First-principles data

| formula | symmetry | functional | mean atomic volume [Å³ per atom] |
|---|---|---|---|
| Ag2IrGa | I4/mmm | r2SCAN | 16 |
| BiGeRuO7 | C2 | r²SCAN+rVV10 | 12 |